Simulation summary

According to optB88-vdW, rhombohedral InGaAl2O6 [R3, rhombohedral] (remark: doubtful: it includes the strain energy of another functional's geometry) has a formation energy per atom of -2.56 eV per atom.

At the PBEsol level, cubic MgCd3O4 [P-43m, cubic] shows a formation energy per atom of -1.40 eV per atom.

At the PET-OMat-S (machine-learned potential) level, hexagonal cesium nickel trichloride [P63/mmc, hexagonal] shows a formation energy per atom of -1.39 eV per atom.

At the PBE level, Sc6Al3InN10 [Pm] (remark: doubtful: it includes the strain energy of another functional's geometry) shows a formation energy per atom of -1.60 eV per atom.

According to PBE, monoclinic AuInSn [C2/m, monoclinic] has a formation energy per atom of -0.12 eV per atom.

At the PBE level, Mg5Al2Zn [Amm2] shows a formation energy per atom of 0.00 eV per atom.

At the r2SCAN level, monoclinic Co4GeSi3 [Pm, monoclinic] (remark: doubtful: it includes the strain energy of another functional's geometry) shows a formation energy per atom of -0.34 eV per atom.

According to PBE, monoclinic Ag2CuSn [P21/m, monoclinic] (remark: doubtful: it includes the strain energy of another functional's geometry) has a formation energy per atom of 0.07 eV per atom.

According to r2SCAN, orthorhombic Nb2V2CN3 [Imm2, orthorhombic] has a formation energy per atom of -1.03 eV per atom.

According to LDA, orthorhombic W2HfTiO8 [Cmm2, orthorhombic] (remark: doubtful: it includes the strain energy of another functional's geometry) has a formation energy per atom of -2.88 eV per atom.

At the rev-vdW-DF2 level, NbS2Cl2 [C2/m] shows a formation energy per atom of -1.24 eV per atom.

According to PBE, a 2D sheet of HfSnSe2S2 has a formation energy per atom of -0.85 eV per atom.